Calculated properties

[r2SCAN molecular dynamics] Si(100)-(2×1) with F-saturated dimers (1 F on each dimer Si), one impact of a neutral 25 eV Xe atom, normal incidence, aimed 0.1 Å from the highest Si atom, on a line passing 0.59 Å from an F 1.5 Å above the top and 0.10 Å from an Si at the top, slab at 0 K (remark: one trajectory, not a mean): kinetic energy of the atoms that stay (at the run's end, after 548 fs) = 3.84 eV, gain in potential energy (at the run's end, after 548 fs) = 11.93 eV, energy carried off by the damping that stands for the surrounding solid (at the run's end, after 548 fs) = 6.75 eV